DFT results

Compound; Symmetry; System; Method; Energy relative to the unstrained cell [meV/atom]; Uniaxial stress, positive in tension [GPa]
AgCdHgBSe4; I-4, no. 82; +3% uniaxial strain along [100]; r2SCAN; 2.573; 1.181